First-principles data

Crystal  Space group  Case  measured  Theory  Remark  Computed band gap [eV]
WMoTe4  P21/m  -3.6% uniaxial strain along [010]  -  DFT (LDA)  -  0.00
In₂ClI  Amm2  -  -  GW (G₀W₀@PBE)  -  1.86
InSbSeTe₂  -  2D slab  -  hybrid DFT (HSE06)  -  0.48
HgZn₂CdSe₂Te₂  Cmm2  +4.5% shear strain between [010] and [100]  -  DFT-PBE  doubtful: the gap is so narrow that the bands may be crossed or inverted  0.06
VPtS2Se2  P-3m1  -  -  revTPSS  -  0.00
Mo3VSe4Te4  Cm  -0.5% uniaxial strain along [100]  -  vdW-DF-C09  -  0.00
Y₆AlC₂Pb  P4/mmm  -  -  DFT (LDA)  -  0.00
W₃V₂  C2/m  +1.2% uniaxial strain along [001]  -  LAK  -  0.00
scheelite SrWO4  I41/a  -1.5% biaxial strain in the (001) plane  -  HSE06@PBE  -  6.29
CdMg₃O₄  C2/m  on the lattice of Mg3ZnO4  -  PBE+D3(BJ)  -  2.88
3C-SiC  F-43m  -  band gap 2.39 eV (3C, 298 K)  DFT (r2SCAN)  -  1.73
BiSbS₃  -  2D slab, +2.4% biaxial strain in its plane  -  DFT-PBEsol  -  1.05